At the PBEsol+DMFT level, Co7Ir [P-6m2, hexagonal] shows a calculated bandgap of 0.00 eV. According to DFT-HSE06, Ag2HfS2Se [C2/m, monoclinic] has a calculated bandgap of 1.81 eV.